crystal & space group & system & method & remark & result \\
\hline
Cd$_{2}$Be$_{2}$SeTe$_{3}$ & Fmm2, orthorhombic & - & r2SCAN meta-GGA & doubtful & electron band mass 0.17 m₀ \\
In2Al5Sb4As3 & R3m & - & PET-OMAD-S+D3(BJ) (machine-learned potential) & without LO-TO splitting & highest Γ-point phonon frequency 363 cm⁻¹ \\
InGa3P3Sb & P3m1 & at 3 GPa & PET-OMat-S (machine-learned potential) & without LO-TO splitting & highest Γ-point phonon frequency 370 cm⁻¹ \\
LaSrNaBr$_{6}$ & P3, trigonal & - & GAM & doubtful: it includes the strain energy of another functional's geometry & formation enthalpy -1.89 eV per atom \\
ScIn2AlN4 & Cmmm & at 6 GPa & GGA-PBEsol & - & volume 11.0 Å^3/atom \\
CrGeSTe & R-3m, rhombohedral & - & r2SCAN meta-GGA & doubtful: it relaxed to a cell whose proportions differ from the given one's by over 8% & density of states within about 0.2 eV of the Fermi energy 0.341 states/eV per atom; spin polarisation of the electronic states near the Fermi level 100 %; max. atomic spin moment m$_{s}$ 3.833 μB \\
SrNa$_{2}$O$_{2}$ & P-3m1, trigonal & - & PBEsol+D3 & - & volume 14.6 Å^3/atom \\
AlB4N5 & Imm2 & - & r2SCAN meta-GGA & doubtful & harmonic mean of the directional hole effective masses 0.745 m₀ \\
WTi & Fd-3m, cubic & - & HSE06 hybrid DFT & - & density of states within about 0.2 eV of the Fermi energy 1.035 states/eV per atom; average Fermi velocity 5.238 10⁵ m/s \\
InZr$_{3}$ & Pm-3n, cubic & - & r2SCAN meta-GGA & - & formation enthalpy -0.29 eV per atom \\
Ge4Sn & C2/m & - & r2SCAN+rVV10 & - & density of states within about 0.4 eV of the Fermi energy 0.036 states/eV per atom \\
InB$_{5}$P$_{4}$As$_{2}$ & P3m1, trigonal & - & r2SCAN meta-GGA & - & density of states within about 0.4 eV of the Fermi energy 0.138 states/eV per atom \\
InHfSc$_{2}$C & P4/mmm, tetragonal & +1% strain applied along the [110] axis & GGA-PBEsol & - & density of states within about 0.2 eV of the Fermi energy 0.409 states/eV per atom; energy relative to the unstrained structure 1.167 meV/atom; uniaxial normal stress (compression negative) 2.047 GPa \\
Cd2HgS2Se & Cm & - & DFT-LDA & - & volume 25.5 Å^3/atom \\
Zr$_{2}$Au$_{4}$Se$_{3}$S$_{3}$ & Cm, monoclinic & - & PBEsol0+SOC & - & computed band gap E$_{g}$ 1.80 eV \\
MoCaB$_{4}$ & P6/mmm, hexagonal & - & SevenNet-0 (machine-learned potential) & - & volume 10.2 Å^3/atom \\